Calculated properties

r²SCAN run on CaCoRhB2 in I-4m2, No. 119 finished: imaginary part of the interband dielectric function at 3 eV = 7.5, imaginary part of the interband dielectric function at 5 eV = 6.7
r²SCAN run on La6RuRh2Ir in R3, No. 146 finished: imaginary part of the interband dielectric function at 3 eV = 17, imaginary part of the interband dielectric function at 5 eV = 6.9
r²SCAN run on La6C2NF3 in C2/m, No. 12 finished: imaginary part of the interband dielectric function at 3 eV = 4.0, imaginary part of the interband dielectric function at 5 eV = 5.6
r²SCAN run on La3Ni2Si4 in C2/m, No. 12 finished: imaginary part of the interband dielectric function at 0.5 eV = 49, imaginary part of the interband dielectric function at 0.75 eV = 41, imaginary part of the interband dielectric function at 1 eV = 27, imaginary part of the interband dielectric function at 1.25 eV = 15, imaginary part of the interband dielectric function at 1.5 eV = 14, imaginary part of the interband dielectric function at 2 eV = 13
r²SCAN run on YScCu4 in F-43m, No. 216 finished: imaginary part of the interband dielectric function at 0.5 eV = 63, imaginary part of the interband dielectric function at 0.75 eV = 35, imaginary part of the interband dielectric function at 1 eV = 30, imaginary part of the interband dielectric function at 1.25 eV = 22, imaginary part of the interband dielectric function at 1.5 eV = 17, imaginary part of the interband dielectric function at 2 eV = 13
r²SCAN run on Y2Pd4AuGe3 in P-4m2 finished: imaginary part of the interband dielectric function at 0.5 eV = 81, imaginary part of the interband dielectric function at 0.75 eV = 45, imaginary part of the interband dielectric function at 1 eV = 32, imaginary part of the interband dielectric function at 1.25 eV = 25, imaginary part of the interband dielectric function at 1.5 eV = 15, imaginary part of the interband dielectric function at 2 eV = 8.7
r²SCAN run on ZrAgZn17 in R3m, No. 160 finished: imaginary part of the interband dielectric function at 0.5 eV = 96, imaginary part of the interband dielectric function at 0.75 eV = 74, imaginary part of the interband dielectric function at 1 eV = 65, imaginary part of the interband dielectric function at 1.25 eV = 48, imaginary part of the interband dielectric function at 1.5 eV = 41, imaginary part of the interband dielectric function at 2 eV = 35
r²SCAN run on Rh2Zn6Ga in C2/m, No. 12 finished: imaginary part of the interband dielectric function at 3 eV = 14, imaginary part of the interband dielectric function at 5 eV = 9.4
r2SCAN+rVV10 run on CaInSnBi in Pmmm finished: imaginary part of the interband dielectric function at 0.5 eV = 91, imaginary part of the interband dielectric function at 0.75 eV = 57, imaginary part of the interband dielectric function at 1 eV = 42, imaginary part of the interband dielectric function at 1.25 eV = 30, imaginary part of the interband dielectric function at 1.5 eV = 23, imaginary part of the interband dielectric function at 2 eV = 18
r²SCAN run on YRuRhGa2 in I-4m2, No. 119 finished: imaginary part of the interband dielectric function at 3 eV = 9.5, imaginary part of the interband dielectric function at 5 eV = 6.8
r²SCAN run on Y2Mg7 in Cmcm finished: imaginary part of the interband dielectric function at 3 eV = 8.9, imaginary part of the interband dielectric function at 5 eV = 3.5
r²SCAN run on Pd8InTe2 in C2/m, No. 12 finished: imaginary part of the interband dielectric function at 3 eV = 9.6, imaginary part of the interband dielectric function at 5 eV = 5.2
r²SCAN run on Ti3PtC2 in P6_3/mmc, No. 194 finished: imaginary part of the interband dielectric function at 0.5 eV = 59, imaginary part of the interband dielectric function at 0.75 eV = 37, imaginary part of the interband dielectric function at 1 eV = 29, imaginary part of the interband dielectric function at 1.25 eV = 22, imaginary part of the interband dielectric function at 1.5 eV = 22, imaginary part of the interband dielectric function at 2 eV = 24
r²SCAN run on Zr3Rh2IrZn3 in P-62m, No. 189 finished: imaginary part of the interband dielectric function at 3 eV = 18, imaginary part of the interband dielectric function at 5 eV = 8.6
r²SCAN run on Zr2IrSi2 in C2/m finished: imaginary part of the interband dielectric function at 0.5 eV = 47, imaginary part of the interband dielectric function at 0.75 eV = 27, imaginary part of the interband dielectric function at 1 eV = 23, imaginary part of the interband dielectric function at 1.25 eV = 22, imaginary part of the interband dielectric function at 1.5 eV = 21, imaginary part of the interband dielectric function at 2 eV = 21
r²SCAN run on AgAu2Al2 in P-1 finished: imaginary part of the interband dielectric function at 3 eV = 14, imaginary part of the interband dielectric function at 5 eV = 4.2
r²SCAN run on δ-gallium finished: imaginary part of the interband dielectric function at 3 eV = 8.8, imaginary part of the interband dielectric function at 5 eV = 2.1
r²SCAN run on Mg3Pd in P6_3/mmc, No. 194 finished: imaginary part of the interband dielectric function at 0.5 eV = 55, imaginary part of the interband dielectric function at 0.75 eV = 28, imaginary part of the interband dielectric function at 1 eV = 22, imaginary part of the interband dielectric function at 1.25 eV = 15, imaginary part of the interband dielectric function at 1.5 eV = 8.1, imaginary part of the interband dielectric function at 2 eV = 9.2
r²SCAN run on Ta2FeB2 in Immm, No. 71 finished: imaginary part of the interband dielectric function at 3 eV = 15, imaginary part of the interband dielectric function at 5 eV = 11
r²SCAN run on SrSc2Zn9 in R-3m finished: imaginary part of the interband dielectric function at 3 eV = 15, imaginary part of the interband dielectric function at 5 eV = 6.7
r²SCAN run on Sr3Pd2Al4 in C2/m, No. 12 finished: imaginary part of the interband dielectric function at 0.5 eV = 45, imaginary part of the interband dielectric function at 0.75 eV = 39, imaginary part of the interband dielectric function at 1 eV = 40, imaginary part of the interband dielectric function at 1.25 eV = 29, imaginary part of the interband dielectric function at 1.5 eV = 22, imaginary part of the interband dielectric function at 2 eV = 12
r²SCAN run on CaMg3 in P6_3/mmc, No. 194 finished: imaginary part of the interband dielectric function at 0.5 eV = 143, imaginary part of the interband dielectric function at 0.75 eV = 54, imaginary part of the interband dielectric function at 1 eV = 25, imaginary part of the interband dielectric function at 1.25 eV = 23, imaginary part of the interband dielectric function at 1.5 eV = 13, imaginary part of the interband dielectric function at 2 eV = 7.5
r²SCAN run on Ta2RuPt6 in C2/m finished: imaginary part of the interband dielectric function at 0.5 eV = 87, imaginary part of the interband dielectric function at 0.75 eV = 56, imaginary part of the interband dielectric function at 1 eV = 49, imaginary part of the interband dielectric function at 1.25 eV = 43, imaginary part of the interband dielectric function at 1.5 eV = 39, imaginary part of the interband dielectric function at 2 eV = 27
r²SCAN run on SrIr3Ga4 in P4/mmm, No. 123 finished: imaginary part of the interband dielectric function at 3 eV = 12, imaginary part of the interband dielectric function at 5 eV = 5.9
r²SCAN run on SrMg2InGa in I4mm, No. 107 finished: imaginary part of the interband dielectric function at 3 eV = 14, imaginary part of the interband dielectric function at 5 eV = 3.6
r²SCAN run on BaMgPtGe2 in I-4m2, No. 119 finished: imaginary part of the interband dielectric function at 3 eV = 8.6, imaginary part of the interband dielectric function at 5 eV = 8.8
r²SCAN run on BaRu2Si2 in I4/mmm, No. 139 finished: imaginary part of the interband dielectric function at 0.5 eV = 28, imaginary part of the interband dielectric function at 0.75 eV = 19, imaginary part of the interband dielectric function at 1 eV = 14, imaginary part of the interband dielectric function at 1.25 eV = 9.4, imaginary part of the interband dielectric function at 1.5 eV = 11, imaginary part of the interband dielectric function at 2 eV = 13
r²SCAN run on YNiPt in Imma finished: imaginary part of the interband dielectric function at 3 eV = 13, imaginary part of the interband dielectric function at 5 eV = 7.0
r²SCAN run on BaYAg10 in Pmmm, No. 47 finished: imaginary part of the interband dielectric function at 3 eV = 3.8, imaginary part of the interband dielectric function at 5 eV = 4.8
r²SCAN run on YRhPtAu in Pmmm, No. 47 finished: imaginary part of the interband dielectric function at 0.5 eV = 48, imaginary part of the interband dielectric function at 0.75 eV = 16, imaginary part of the interband dielectric function at 1 eV = 13, imaginary part of the interband dielectric function at 1.25 eV = 19, imaginary part of the interband dielectric function at 1.5 eV = 16, imaginary part of the interband dielectric function at 2 eV = 27
r²SCAN run on Rh2CuSi in Fm-3m, No. 225 finished: imaginary part of the interband dielectric function at 3 eV = 11, imaginary part of the interband dielectric function at 5 eV = 5.8
r²SCAN run on BaCaCu2P2 in P-3m1, No. 164 finished: imaginary part of the interband dielectric function at 0.5 eV = 0.42, imaginary part of the interband dielectric function at 0.75 eV = 0.28, imaginary part of the interband dielectric function at 1 eV = 0.31, imaginary part of the interband dielectric function at 1.25 eV = 2.6, imaginary part of the interband dielectric function at 1.5 eV = 4.5, imaginary part of the interband dielectric function at 2 eV = 8.6